{"compound": "umangite (Cu₃Se₂)", "system": "(3 0 1) surface, slab: large", "method": "r2SCAN", "E_ad of H using r²SCAN [eV]": 0.20, "E_ads of CO (r2SCAN) [eV]": -0.80, "r2SCAN adsorption energy of H relative to that of CO [eV]": 1.00}
{"compound": "MoTa₃S₆", "space_group": "P6₃/mcm, no. 193", "system": "(0001) surface, slab: large", "method": "r2SCAN", "E_ad of H using r²SCAN [eV]": -0.53}
{"compound": "Ni3ZnGaAl", "space_group": "Amm2", "system": "(001) surface", "method": "r2SCAN", "E_ad of H using r²SCAN [eV]": -0.59, "E_ads of CH₃ (r2SCAN) [eV]": 0.64, "r2SCAN adsorption energy of H relative to that of CH₃ [eV]": -1.23}
{"compound": "TiTaSi4", "space_group": "F222", "system": "(311) surface, slab: large", "method": "r2SCAN", "E_ad of H using r²SCAN [eV]": -0.35}
{"compound": "Ta₅N₆", "space_group": "P6₃22, no. 182", "system": "(112̄0) surface, slab: large", "method": "r2SCAN", "E_ad of H using r²SCAN [eV]": -1.11, "E_ad of N using r²SCAN [eV]": -1.92, "r2SCAN-calculated ΔΔE_ads(H − N) [eV]": 0.81}
{"compound": "Mg₃B₄", "space_group": "P6₃/mmc, no. 194", "system": "(0001) surface", "method": "r2SCAN", "E_ad of H using r²SCAN [eV]": -0.27, "E_ads of CH₃ (r2SCAN) [eV]": 0.63, "r2SCAN adsorption energy of H relative to that of CH₃ [eV]": -0.90}
{"compound": "Heusler AlMnAu₂", "system": "(1 1 0) surface, slab: large", "method": "r2SCAN", "E_ad of H using r²SCAN [eV]": 0.06, "E_ads of CO (r2SCAN) [eV]": -0.68, "r2SCAN adsorption energy of H relative to that of CO [eV]": 0.74}
{"compound": "Pt₂B", "space_group": "P3̄m1, no. 164", "system": "(011̄1) surface, slab: large", "method": "r2SCAN", "E_ad of H using r²SCAN [eV]": -0.41}